Simulation summary

CaKClBr2 [Cmcm, No. 63] by LDA → effective mass of electrons 0.69 m_0
AuTlSe [Cmcm, No. 63] by r2SCAN → effective mass of electrons 0.28 m_0
Mo2MgCaN6 [P1, No. 1] by SCAN → effective mass of electrons 0.81 m_0
AlCd2AgSe4 [I-42m, No. 121] by MS2 → effective mass of electrons 0.13 m_0
Nb2Mg2O7 [C2/m, No. 12] by r2SCAN → effective mass of electrons 1.98 m_0
chalcostibite CuSbS2, at a pressure of 3 GPa by PBEsol (remark: doubtful: the result may have an error that comes from the set-up or the analysis) → effective mass of electrons 0.35 m_0
B5AlN4P2 [R3, No. 146], under biaxial strain of +1% in the (0001) plane by LDA → effective mass of electrons 0.82 m_0
GaBiSeO6 [P312, No. 149] by PBEsol → effective mass of electrons 0.80 m_0